First-principles data

Compound & Symmetry & System & Method & Share of the lattice thermal conductivity that is tunnelling between modes at 300 K by the Boltzmann equation in r2SCAN, with one element's mass changed [%] & Share of the heat-carrying phonons' scattering that is by four-phonon collisions at 300 K by the Boltzmann equation in r2SCAN, with one element's mass changed [%] & Free path beyond which half of the heat is carried at 300 K by the Boltzmann equation in r2SCAN, with one element's mass changed [nm] & Lattice thermal conductivity along a at 300 K by the Boltzmann equation in r2SCAN, with one element's mass changed [W/(m K)] & Lattice thermal conductivity along b at 300 K by the Boltzmann equation in r2SCAN, with one element's mass changed [W/(m K)] & Lattice thermal conductivity along c at 300 K by the Boltzmann equation in r2SCAN, with one element's mass changed [W/(m K)] \\
\hline
CsRb$_{4}$GeAs$_{3}$ & Pnma & temperature: 300, mass of: As, mass: 31.0 & Boltzmann equation in r2SCAN, with As's mass set to 31 & 30.62 & 14.3 & 13.9 & 0.31 & 0.53 & 0.41 \\
HgCdS2 & P-4m2 & temperature: 300, mass of: Hg, mass: 112.4 & Boltzmann equation in r2SCAN+rVV10, with Hg's mass set to 112.4 & 9.95 & 52.1 & 5.3 & 1.24 & 1.24 & 1.05 \\